Simulation summary

Interstitial N in monoclinic HfO2 (P21/c) (in its lowest form at each charge) was studied in HSE06 (remark: not checked against measurements), where its lowest eigenvalue of the elastic dipole tensor in charge state +1, with the Fermi level at the VBM (positive for lattice expansion) equals -1.6 eV, its second-largest principal value of the elastic dipole tensor P_ij at q = +1 with the Fermi level at the valence band edge (positive sign for expansion) equals 5.5 eV and its maximum eigenvalue of the elastic dipole tensor P_ij for q = +1 and E_F = E_VBM (positive = expansive) equals 10.5 eV. Within DD-r2SCAN, the (C_{Al}–F_{O}) defect complex in alpha-Al2O3 (in its lowest form at each charge) (remark: not checked against measurements) is found to have a lowest eigenvalue of the elastic dipole tensor in charge state +2, with the Fermi level at the VBM (positive for lattice expansion) of -6.3 eV, a second-largest principal value of the elastic dipole tensor P_ij at q = +2 with the Fermi level at the valence band edge (positive sign for expansion) of -4.7 eV and a maximum eigenvalue of the elastic dipole tensor P_ij for q = +2 and E_F = E_VBM (positive = expansive) of 23.1 eV. Within HSE06, the As_{i} defect in Si (in its lowest form at each charge) is found to have a lowest principal value of the force dipole tensor at defect charge q = 0 (positive when it dilates the crystal) of 3.7 eV, an intermediate eigenvalue of the elastic dipole tensor in charge state 0 (positive for lattice expansion) of 7.6 eV and a largest principal value of the elastic dipole tensor in charge state 0 (positive for lattice expansion) of 24.1 eV. Within DD-r2SCAN, the N_{O} defect in MgO (in its lowest form at each charge) (remark: the supercell may bias an open shell's anisotropy; not checked against measurements) is found to have a lowest principal value of the force dipole tensor at defect charge q = 0 (positive when it dilates the crystal) of -0.5 eV, an intermediate eigenvalue of the elastic dipole tensor in charge state 0 (positive for lattice expansion) of 5.5 eV and a largest principal value of the elastic dipole tensor in charge state 0 (positive for lattice expansion) of 5.5 eV. The (O_{P}–O_{P}) defect complex in InP (in its lowest form at each charge) was studied in HSE06, where its lowest eigenvalue of the elastic dipole tensor in charge state +2, with the Fermi level at the VBM (positive for lattice expansion) equals -13.9 eV, its second-largest principal value of the elastic dipole tensor P_ij at q = +2 with the Fermi level at the valence band edge (positive sign for expansion) equals -9.0 eV and its maximum eigenvalue of the elastic dipole tensor P_ij for q = +2 and E_F = E_VBM (positive = expansive) equals -2.3 eV. Within PBEsol, the Ge_{i} defect in 4H-SiC (in the lowest form on its migration path) (remark: a rival form or path lies close; not checked against measurements) is found to have a lowest eigenvalue of the elastic dipole tensor in charge state +2, with the Fermi level at the VBM (positive for lattice expansion) of 20.1 eV, a second-largest principal value of the elastic dipole tensor P_ij at q = +2 with the Fermi level at the valence band edge (positive sign for expansion) of 20.5 eV and a maximum eigenvalue of the elastic dipole tensor P_ij for q = +2 and E_F = E_VBM (positive = expansive) of 20.6 eV. The (C_{N}–Li_{Al}) defect complex in AlN (in its lowest form at each charge) was studied in DD-r2SCAN (remark: the pair may not be bound; not checked against measurements), where its lowest eigenvalue of the elastic dipole tensor in charge state -3, with the Fermi level at the VBM (positive for lattice expansion) equals -11.0 eV, its second-largest principal value of the elastic dipole tensor P_ij at q = -3 with the Fermi level at the valence band edge (positive sign for expansion) equals 28.5 eV and its maximum eigenvalue of the elastic dipole tensor P_ij for q = -3 and E_F = E_VBM (positive = expansive) equals 28.5 eV. Within r2SCAN, the Zn_{Hf} defect in hafnon (HfSiO4) (in its lowest form at each charge) (remark: not checked against measurements) is found to have a lowest eigenvalue of the elastic dipole tensor in charge state -2, with the Fermi level at the VBM (positive for lattice expansion) of 1.6 eV, a second-largest principal value of the elastic dipole tensor P_ij at q = -2 with the Fermi level at the valence band edge (positive sign for expansion) of 1.6 eV and a maximum eigenvalue of the elastic dipole tensor P_ij for q = -2 and E_F = E_VBM (positive = expansive) of 9.3 eV. The (Mg_{Ga}–F_{i}) defect complex in GaN (in its lowest form at each charge) was studied in DD-r2SCAN (remark: not checked against measurements), where its lowest principal value of the force dipole tensor at defect charge q = 0 (positive when it dilates the crystal) equals 12.2 eV, its intermediate eigenvalue of the elastic dipole tensor in charge state 0 (positive for lattice expansion) equals 13.7 eV and its largest principal value of the elastic dipole tensor in charge state 0 (positive for lattice expansion) equals 21.8 eV. Within DD-r2SCAN, the Ga_{Ge} defect in argutite (GeO2) (in its lowest form at each charge) (remark: not checked against measurements) is found to have a lowest eigenvalue of the elastic dipole tensor in charge state -1, with the Fermi level at the VBM (positive for lattice expansion) of 2.4 eV, a second-largest principal value of the elastic dipole tensor P_ij at q = -1 with the Fermi level at the valence band edge (positive sign for expansion) of 6.4 eV and a maximum eigenvalue of the elastic dipole tensor P_ij for q = -1 and E_F = E_VBM (positive = expansive) of 7.8 eV. The Ni_{In} defect in bixbyite In2O3 (in its lowest form at each charge) was studied in r2SCAN (remark: not checked against measurements), where its lowest eigenvalue of the elastic dipole tensor in charge state +1, with the Fermi level at the VBM (positive for lattice expansion) equals -13.9 eV, its second-largest principal value of the elastic dipole tensor P_ij at q = +1 with the Fermi level at the valence band edge (positive sign for expansion) equals -13.9 eV and its maximum eigenvalue of the elastic dipole tensor P_ij for q = +1 and E_F = E_VBM (positive = expansive) equals -10.6 eV. The v_{O} defect in zircon-type ZrSiO4 (in its lowest form at each charge) was studied in HSE06 (remark: the supercell may bias an open shell's anisotropy; not checked against measurements), where its lowest eigenvalue of the elastic dipole tensor in charge state -1, with the Fermi level at the VBM (positive for lattice expansion) equals -4.6 eV, its second-largest principal value of the elastic dipole tensor P_ij at q = -1 with the Fermi level at the valence band edge (positive sign for expansion) equals 1.9 eV and its maximum eigenvalue of the elastic dipole tensor P_ij for q = -1 and E_F = E_VBM (positive = expansive) equals 3.5 eV. The Au_{i} defect in zinc-blende Si0.5Ge0.5 (an ordered alloy, in the lowest form on its migration path) was studied in HSE06 (remark: a rival form or path lies close; not checked against measurements), where its lowest eigenvalue of the elastic dipole tensor in charge state +1, with the Fermi level at the VBM (positive for lattice expansion) equals 8.6 eV, its second-largest principal value of the elastic dipole tensor P_ij at q = +1 with the Fermi level at the valence band edge (positive sign for expansion) equals 11.9 eV and its maximum eigenvalue of the elastic dipole tensor P_ij for q = +1 and E_F = E_VBM (positive = expansive) equals 11.9 eV. The (N_{O}–H_{i}) defect complex in β-Ga2O3 (C2/m) (in its lowest form at each charge) was studied in HSE06 (remark: the pair may not be bound; not checked against measurements), where its lowest eigenvalue of the elastic dipole tensor in charge state +2, with the Fermi level at the VBM (positive for lattice expansion) equals -5.0 eV, its second-largest principal value of the elastic dipole tensor P_ij at q = +2 with the Fermi level at the valence band edge (positive sign for expansion) equals 9.0 eV and its maximum eigenvalue of the elastic dipole tensor P_ij for q = +2 and E_F = E_VBM (positive = expansive) equals 12.3 eV. Within r2SCAN, interstitial In in HfZrO4 (Pc) (an ordered alloy, in the lowest form on its migration path) (remark: a rival form or path lies close; not checked against measurements) is found to have a lowest eigenvalue of the elastic dipole tensor in charge state +1, with the Fermi level at the VBM (positive for lattice expansion) of 19.4 eV, a second-largest principal value of the elastic dipole tensor P_ij at q = +1 with the Fermi level at the valence band edge (positive sign for expansion) of 28.4 eV and a maximum eigenvalue of the elastic dipole tensor P_ij for q = +1 and E_F = E_VBM (positive = expansive) of 33.3 eV. The (N_{O}–H_{i}) defect complex in α-quartz SiO2 (P3221) (in its lowest form at each charge) was studied in DD-r2SCAN (remark: the supercell may bias an open shell's anisotropy; not checked against measurements), where its lowest eigenvalue of the elastic dipole tensor in charge state +1, with the Fermi level at the VBM (positive for lattice expansion) equals -1.1 eV, its second-largest principal value of the elastic dipole tensor P_ij at q = +1 with the Fermi level at the valence band edge (positive sign for expansion) equals 0.0 eV and its maximum eigenvalue of the elastic dipole tensor P_ij for q = +1 and E_F = E_VBM (positive = expansive) equals 2.5 eV.